Calculated properties

gas-phase reaction [Sn(OEt)2]2 → 2 Sn(OEt)2 by a collision-limit estimate on ωB97M(2)//PBE0-D3(BJ) (remark: not checked against measurements) → log10 k_∞ (s⁻¹), upper bound, 200 °C 1.0, log10 k_∞ (s⁻¹), upper bound, 300 °C 4.3, log10 k_∞ (s⁻¹), upper bound, 400 °C 6.6
the gas-phase reaction Ru(cod)(CO)3 → Ru(CO)3 + cod, cod: 1,5-cyclooctadiene by a collision-limit estimate on ωB97M-V//PBE0-D3(BJ) (remark: not checked against measurements) → log10 k_∞ (s⁻¹), upper bound, 200 °C -6.5, log10 k_∞ (s⁻¹), upper bound, 300 °C -1.8, log10 k_∞ (s⁻¹), upper bound, 400 °C 1.5